Calculated properties

formula & space group & case & functional & volume [Å³ per atom] \\
\hline
Ba$_{4}$Ti$_{3}$O$_{10}$ & Cmce, no. 64 & +1.2% uniaxial strain along [010] & PBEsol & 13.7 \\